Calculated properties

| crystal | space group | case | functional | remark | result |
|---|---|---|---|---|---|
| zinc-blende Si0.5Ge0.5 | - | vacancy-Sb pair (VGe–SbSi), chemically ordered alloy, total spin moment of 1 μ_B in the 0 charge state and 0 μ_B in the -1 charge state | DD-r2SCAN | the same atoms are lower as another defect; may be a broken-symmetry spin state; it has rearranged away from the named sites; a lower electronic state was found; such values missed their lab check | vertical emission energy for radiative capture of an electron by the defect in charge state 0 0.21 eV; vertical excitation energy from the defect level to the CBM, initial charge state -1 0.77 eV; vertical optical emission energy, defect to valence band, charge -1 before capture 0.33 eV; vertical optical transition energy for hole ionization at q = 0 0.89 eV |
| 3C-SiC | F-43m | vacancy of Si, net spin 2 μB at charge 0 and 3 μB at charge -1, in a metastable form at charge 0 | DD-r2SCAN | may be a broken-symmetry spin state; such values missed their lab check | vertical emission energy for radiative capture of an electron by the defect in charge state 0 0.84 eV; vertical excitation energy from the defect level to the CBM, initial charge state -1 1.30 eV; vertical optical emission energy, defect to valence band, charge -1 before capture 1.30 eV; vertical optical transition energy for hole ionization at q = 0 1.77 eV |
| baddeleyite-type hafnium oxide | - | C replacing O (CO), O site with Hf coordination number 3 and average bond distance 2.08 Å, supercell moment 0 μB for charge +2, 1 μB for charge +1, metastable atomic arrangement for charge +2 | HSE06 | one charge is never the lowest (negative U); the spin is unsure; a lower electronic state was found; the host also self-traps holes; such energies were too low in their lab check | vertical optical emission energy, defect to valence band, charge +1 before capture 1.51 eV; vertical optical transition energy for hole ionization at q = +2 3.98 eV |
| diamond-cubic Ge | Fd-3m | Sn on Ge's site next to interstitial H, net spin 1 μB at charge 0 and 0 μB at charge -1 | HISS | one charge is never the lowest (negative U); such values missed their lab check | vertical emission energy for radiative capture of an electron by the defect in charge state 0 0.53 eV; vertical excitation energy from the defect level to the CBM, initial charge state -1 0.79 eV; vertical optical emission energy, defect to valence band, charge -1 before capture 0.27 eV; vertical optical transition energy for hole ionization at q = 0 0.53 eV |
| beta-Si3N4 | P63/m | As on N's site, on the N site with 3 Si neighbours at a mean 1.74 Å, net spin 1 μB at charge -1 and 0 μB at charge -2, in a metastable form at charge -1 | DD-r2SCAN | one charge is never the lowest (negative U); such values missed their lab check | vertical emission energy for radiative capture of an electron by the defect in charge state -1 1.61 eV; vertical excitation energy from the defect level to the CBM, initial charge state -2 3.59 eV; vertical optical emission energy, defect to valence band, charge -2 before capture 3.36 eV; vertical optical transition energy for hole ionization at q = -1 5.34 eV |
| rutile (titanium dioxide) | - | Ag replacing Ti (AgTi), total magnetic moment 1 μB for q = 0 and 0 μB for q = -1, metastable configuration at q = 0 | DD-r2SCAN | the spin is unsure; depends on the cell's size; such values missed their lab check | vertical emission energy for radiative capture of an electron by the defect in charge state 0 1.79 eV; vertical excitation energy from the defect level to the CBM, initial charge state -1 3.38 eV |
| monoclinic zirconia | - | W replacing Zr (WZr), total magnetization (μB): 1 for q = +1, 2 for q = 0 | r2SCAN | the host also self-traps holes; such energies were too low in their lab check | vertical optical emission energy, defect to valence band, charge 0 before capture 2.02 eV; vertical optical transition energy for hole ionization at q = +1 3.71 eV |
| β-gallium oxide | C2/m, no. 12 | Te replacing O (TeO), O site, CN = 3 (Ga), d_avg = 1.91 Å, M = 0 μB (q = +2), 1 μB (q = +1) | HISS | a lower electronic state was found; one charge is never the lowest (negative U); such values missed their lab check | vertical emission energy for radiative capture of an electron by the defect in charge state +2 0.40 eV; vertical excitation energy from the defect level to the CBM, initial charge state +1 4.54 eV |
| alpha-quartz SiO2 | P3221 | P on O's site, net spin 1 μB at charge +4 and 0 μB at charge +3, in a metastable form at charge +3 | r2SCAN | it has rearranged away from the named sites; one charge is never the lowest (negative U); a lower electronic state was found; an unsure charge correction; such energies were too low in their lab check | vertical emission energy for radiative capture of an electron by the defect in charge state +4 3.07 eV; vertical excitation energy from the defect level to the CBM, initial charge state +3 5.30 eV; vertical optical emission energy, defect to valence band, charge +3 before capture 1.31 eV; vertical optical transition energy for hole ionization at q = +4 3.53 eV |
| c-silicon | - | Te-Au pair (TeSi–AuSi), total magnetization (μB): 2 for q = +1, 1 for q = 0 | DD-r2SCAN | the spin is unsure; such values missed their lab check | vertical emission energy for radiative capture of an electron by the defect in charge state +1 0.53 eV; vertical excitation energy from the defect level to the CBM, initial charge state 0 0.84 eV; vertical optical emission energy, defect to valence band, charge 0 before capture 0.31 eV; vertical optical transition energy for hole ionization at q = +1 0.62 eV |
| InGaZnO4 | P2/m | N on O's site, with its cations ordered, on the O site with 3 In + 1 Zn neighbours at a mean 2.12 Å, net spin 0 μB at charge +5 and 1 μB at charge +4 | HISS | it has rearranged away from the named sites; an unsure charge correction; such values missed their lab check | vertical emission energy for radiative capture of an electron by the defect in charge state +5 1.64 eV; vertical optical transition energy for hole ionization at q = +5 2.40 eV |
| alpha-alumina | - | Se replacing O (SeO), total magnetization (μB): 0 for q = +6, 1 for q = +5 | DD-r2SCAN | it has rearranged away from the named sites; an unsure charge correction; such values missed their lab check | vertical emission energy for radiative capture of an electron by the defect in charge state +6 6.07 eV; vertical optical transition energy for hole ionization at q = +6 4.08 eV |